First-principles data

At the HSE12s level, the Mn-Sn-Al compound MnSnAl (#131) (remark: doubtful) shows a volume of 22.1 Å³ per atom.
According to GGA-PBEsol, BaAg2GeSSe3 (P1) (-1% uniaxial strain along [100]) has a volume of 25.0 Å³ per atom.
At the HSE06 hybrid DFT level, As2 In4 N1 P1 (#8) (+1% uniaxial strain along [001]) shows an energy relative to the unstrained cell of 0.393 meV/atom and a uniaxial stress, positive in tension of 0.692 GPa.
At the M06 level, Cs1 Ga1 H1 N1 (#156) shows a computed band gap of 2.83 eV.